First-principles data

Formula, System, Method, Energy relative to the unstrained cell [meV/atom], "Uniaxial stress, positive in tension [GPa]"
δ-zinc(II) chloride, "uniaxial ε_[010] = -2.4%, ε_⊥ = 0", GGA-PBEsol, 0.879, -0.250